Computed values

Formula & Functional & Remark & (-1/-2) thermodynamic transition level above the valence band edge [eV] & (-1/-2) thermodynamic transition level below the conduction band edge [eV] & Fermi-level position of the -1/-2 charge-state transition, with the vacuum level as zero [eV] \\
\hline
V_W with a neighbouring H adatom in free-standing 1L 2H-WSe$_2$ & dielectric-dependent range-separated hybrid r2SCAN & such values missed their lab check & 2.33 & 0.25 & -3.44 \\